First-principles data

Crystal	Method	Remark	Atomic adsorption energy with respect to the isolated atom (negative means binding) [eV]
a single Mo adatom on Cu(110)	r2SCAN+rVV10	this method missed its lab check on metal adatoms; the adatom is metastable, as it's lower once it enters or rearranges the surface; functionals disagree on its spin	-3.061